{"formula": "MoSeTe", "sg": "P-6m2", "case": "(0001) in-plane biaxial strain of -1%", "xc": "rev-vdW-DF2", "volume [Å^3/atom]": 22}
{"formula": "Cs2CuBiCl6", "sg": "Fm-3m", "case": "at the lattice parameters of Cs2CuInCl6", "xc": "PBEsol", "mean nearest-neighbour distance [Å]": 2.652, "average distance from the Bi site to its 6 nearest neighbors [Å]": 2.664}